Bi4Cl21Sb3 in R3 | r2SCAN+rVV10 | magnetic moment: 0.00 μB/atom
CdCsDyS3 in Cmcm | hybrid DFT (HSE06) (remark: 4f levels left out) | computed band gap: 3.73 eV
F8NiSn in P-1 | r2SCAN+rVV10 | bulk modulus: 36 GPa
Li3Se4Ta in I-42m | r2SCAN+rVV10 | volume: 24.7 Å³/atom
Ga6KPt in P4/mmm | DFT (r2SCAN) | magnetic moment: 0.00 μB/atom
N8Na2TaW5 in Pmmn | DFT (r2SCAN) | formation energy: -0.70 eV/atom
(120)-oriented O4SrW surface in P21/c | r2SCAN+rVV10 | surface energy: 0.60 J/m2
Ac3IrMg in Pnma | r2SCAN+rVV10 | bulk modulus: 35 GPa